First-principles data

Within rev-vdW-DF2, a neutral S antisite on the Se site (S_Se) (site 1 of 3) in Sb₄SSe₃Te₂ (space group P1) (30-atom cell, chemical potentials of the pure elements) is found to have a formation energy of -0.08 eV. A neutral Co antisite on the Mo site (Co_Mo) in TaMoCo₃Ni₃ (space group Amm2) (32-atom cell, chemical potentials of the pure elements) was studied in GGA-PBEsol, where its formation energy equals 1.11 eV. A neutral Te-site vacancy (V_Te) (site 1 of 3) in ordered MoS₁.₂₅Te₀.₇₅ (space group P3m1) (36-atom cell, chemical potentials of the pure elements) was studied in DFT-LDA (remark: doubtful: it includes the strain energy of another functional's geometry), where its formation energy equals 2.11 eV. Within PBE+D3(BJ), a neutral Nb-site vacancy (V_Nb) in NbAs₂ (niobium diarsenide) (space group I4/mmm) (Nb-rich case, periodic cell with 27 atoms) is found to have a formation energy of 2.61 eV. A neutral Ga-site vacancy (V_Ga) (site 3 of 3) in ordered In₀.₅Ga₀.₅N (space group P3m1) (36-atom cell, chemical potentials of the pure elements) was studied in GGA-PBE (remark: doubtful), where its formation energy equals 6.54 eV. Within PBE+D3, a neutral Bi-on-Sb antisite (site 3 of 3) in BiSb3Te6 (space group Cm) (30-atom cell, from the pure elements) (remark: doubtful: it includes the strain energy of another functional's geometry) is found to have a formation energy of -0.23 eV. Within r²SCAN, a neutral Cl-site vacancy (V_Cl) in LiCl (lithium chloride) (space group Immm) (32-atom supercell at -2% equibiaxial strain parallel to (110), Li-rich growth conditions) (remark: doubtful: it includes the strain energy of another functional's geometry) is found to have a formation energy of 0.83 eV. Within PBE+D3, a neutral Se interstitial in MgZn5Se3Te3 (space group P3m1) (36-atom cell, from the pure elements) (remark: doubtful: it includes the strain energy of another functional's geometry) is found to have a formation energy of 0.95 eV. Neutral H at an interstitial site (Hᵢ) in β-silicon nitride (Si-rich case, periodic cell with 28 atoms) was studied in SevenNet-l3i5 (machine-learned potential), where its formation energy equals 1.22 eV. Within PET-OMat-S (machine-learned potential), neutral Li at an interstitial site (Liᵢ) in GeC₃ (space group P4̄m2) (C-rich case, periodic cell with 32 atoms) is found to have a formation energy of 2.24 eV. Within MACE-MPA-0 (machine-learned potential), a neutral N-site vacancy (V_N) (site 3 of 5) in In₆N₅P (space group P3m1) (36-atom cell, chemical potentials of the pure elements) is found to have a formation energy of 0.78 eV. Within DFT-LDA, a neutral Mo-site vacancy (V_Mo) (site 1 of 2) in TiMo₃S₈ (space group P6̄m2) (36-atom cell, chemical potentials of the pure elements) (remark: doubtful: it includes the strain energy of another functional's geometry) is found to have a formation energy of 7.16 eV. Within DFT-LDA, a neutral B-site vacancy (V_B) in GaBN₂ (space group P3m1) (36-atom cell, chemical potentials of the pure elements) (remark: doubtful: it includes the strain energy of another functional's geometry) is found to have a formation energy of 6.28 eV. Within PET-OMAD-S (machine-learned potential), a neutral P interstitial (Pᵢ) in Pd₅InP (space group P4/mmm) (28-atom cell, chemical potentials of the pure elements) is found to have a formation energy of 1.54 eV. Within SevenNet-l3i5+D3(BJ) (machine-learned potential), neutral Li at an interstitial site (Liᵢ) in BaPt₂S₃ (space group P4₁2₁2) (24-atom cell, chemical potentials of the pure elements) is found to have a formation energy of -0.91 eV. A neutral O vacancy (next to 2 Ir and 1 Ru) in RuIrO4 (space group Cmmm) (under -1.5% of biaxial strain in the (100) plane ({110} on the underlying tetragonal axes), 24-atom cell, from the pure elements) was studied in SCAN (remark: doubtful: it includes the strain energy of another functional's geometry), where its formation energy equals 3.79 eV. Within GGA-PBEsol, a neutral O-site vacancy (V_O) (site 3 of 10) in kyanite (Al₂SiO₅) (32-atom cell, chemical potentials of the pure elements) is found to have a formation energy of 6.02 eV. A neutral Si-site vacancy (V_Si) in wurtzite silicon carbide (C-rich case, periodic cell with 36 atoms) was studied in r²SCAN (remark: doubtful: it includes the strain energy of another functional's geometry), where its formation energy equals 7.18 eV. Within GGA-PBEsol, a neutral Ge antisite on the Si site (Ge_Si) (next to 3 Ge and 1 Si) in ordered Si₀.₅Ge₀.₅ (space group Cm) (Ge-rich limit, 32-atom supercell under -2% (112̄0) biaxial strain ({110} of the parent cubic lattice)) (remark: doubtful) is found to have a formation energy of 0.12 eV. A neutral Nb-site vacancy (V_Nb) in a sheet of PdNb₂S₆ (27-atom cell, chemical potentials of the pure elements) was studied in PET-OMAD-S (machine-learned potential), where its formation energy equals 6.16 eV. Within DFT-LDA, a neutral As-site vacancy (V_As) in ordered GaAs₀.₅Sb₀.₅ (space group P3m1) (36-atom cell, chemical potentials of the pure elements) (remark: doubtful: it includes the strain energy of another functional's geometry) is found to have a formation energy of 2.69 eV. Neutral O at an interstitial site (Oᵢ) in InGaPSb (space group P3m1) (36-atom cell, chemical potentials of the pure elements) was studied in MACE-MPA-0 (machine-learned potential), where its formation energy equals -2.58 eV. Within r²SCAN, a neutral O-site vacancy (V_O) (2-fold site) in BaAl₂B₂O₇ (space group R32) (48-atom cell, chemical potentials of the pure elements) is found to have a formation energy of 5.88 eV. Within PET-OMat-S+D3(BJ) (machine-learned potential), a neutral S vacancy in ZrSiS (space group P4/nmm) (24-atom cell, from the pure elements) is found to have a formation energy of 4.04 eV.